With r2SCAN meta-GGA, we obtain for the (11-20) BaPt2In surface (R-3m) (thickness t = 4.6 Å) a density of states within about 0.2 eV of the Fermi level of 0.404 states/eV per atom.
Calculations on the (100) HfGe2BiO8 surface (I-4m2) (thickness t = 10.2 Å) with HSEsol yield a density of states within about 0.2 eV of the Fermi level of 0.160 states/eV per atom.
With r2SCAN+rVV10, we obtain for the (010) Nb2WTiO8 surface (Cmmm) (thickness t = 6.9 Å) a density of states within about 0.2 eV of the Fermi level of 0.536 states/eV per atom.
With DFT-LDA, we obtain for the (110) surface of NbAu2Ag (P4/mmm) (6.1 Å film) a density of states within about 0.2 eV of the Fermi level of 0.643 states/eV per atom.
Calculations on Pd2CuSn4 (R-3m) with HSE06 hybrid DFT yield a density of states within about 0.2 eV of the Fermi level of 0.308 states/eV per atom.
With GGA-PBEsol, we obtain for the (110) CaSc4Ni5 surface (P4/mmm) (thickness t = 9.0 Å) a density of states within about 0.2 eV of the Fermi level of 0.656 states/eV per atom.
With HSE12s, we obtain for the (100) MgZrRh surface (P4/nmm) (thickness t = 13.0 Å) a density of states within about 0.2 eV of the Fermi level of 0.462 states/eV per atom.
With HSE06 hybrid DFT, we obtain for the (11-20) SrGa5 surface (P6/mmm) (thickness t = 4.6 Å) (remark: doubtful) a density of states within about 0.2 eV of the Fermi level of 0.328 states/eV per atom.